Calculated properties

| crystal | symmetry | functional | calculated offset of the lowest direct bandgap above the fundamental bandgap in the LAK meta-GGA [eV] |
|---|---|---|---|
| PbCaSr | No. 62 | LAK | 0.02 |